Task: estimate the a learned potential, quasi-harmonic to first order, on a structure that the potential relaxed and DFT didn't result for CaFe2O4-type strontium yttrate.
Answer: linear thermal expansion coefficient αc at room temperature calculated with a machine learning interatomic potential 5.2 10⁻⁶/K
Measurements on SrY2O4 (Pnma) find a linear thermal expansion coefficient of 10.7 10⁻⁶/K (CaFe2O4 type, orthorhombic, ceramic, 300 to 1773 K, differential dilatometer).

Task: estimate the r²SCAN result for Rh2WO6 (space group P42/mnm).
Answer: enthalpy of formation -1.54 eV per atom

Task: estimate the r²SCAN result for the (121) surface of MgCuZn (space group Imma).
Answer: γ_surf 1.35 J m⁻²

Q: What does r²SCAN, against HSE06's band edges give for calcium at the bismuth position in Aurivillius-phase strontium bismuth tantalum oxide (space group Cmc21)?
A: The donor level below the CBM is 2.93 eV, the acceptor level above the VBM is 0.82 eV and the deepest defect transition level, from the nearer of the VBM and CBM is 0.82 eV.

Q: What does HSEsol give for CaAg4Zn7In4Te16 (space group I-4) (no spin)?
A: The average volume per atom is 31.1 A^3/atom.

Q: What does a fit to the RPA's screening (on r²SCAN's bands) give for CdSb2S4 (space group C2/m)?
A: The screening wave vector is 1.19 Å⁻¹.

Q: What does r²SCAN+rVV10 give for Fe4AlGe (space group C2/m)?
A: The average volume per atom is 12.3 A^3/atom.

Task: estimate the r²SCAN+rVV10 result for ZrHg7As16 (space group C2).
Answer: calculated density 7.79 g/cm^3, energy relative to competing phases 182 meV atom⁻¹, cohesive energy per atom 2.45 eV per atom and electronic density of states at the Fermi level N(EF) 0.31 per eV per atom